{"compound": "triclinic Bi2S6O21", "space_group": "P-1", "system": "point defect Cu_i", "method": "r2SCAN+rVV10 with HSE06 band edges", "remark": "further charges may be stable", "unpaired electrons (charge +3)": 0.00, "unpaired electrons (charge +2)": 1, "unpaired electrons (charge +1)": 0.00, "unpaired electrons (charge -1)": 0.00}